Computed values

Calculations on gaseous CFI (name: fluoroiodomethylene) with binary-encounter-Bethe (BEB) theory on G0W0 levels//ωB97X-D3(BJ) (remark: not checked against measurements) yield an electron energy E_max at peak ionization cross section of 69 eV. With optB88-vdW on rev-vdW-DF2 geometries, we obtain for an ordered monolayer of the phosphonic acid C10H6F17O3P (R-PO(OH)2 → RPO3H* + H*, R = 1H,1H,2H,2H-perfluorodecyl, H* on a surface anion) on unpassivated (110) face of rutile-structured SnO₂ (remark: not checked against measurements; sensitive to the slab's thickness; a small difference, which magnifies errors; at one density or more, protons moved, so the layer isn't quite the equation's product) an energy change per molecule added on taking the packing density from 1.86 to 2.33 per nm² (negative if energy is released) of -5.1 eV.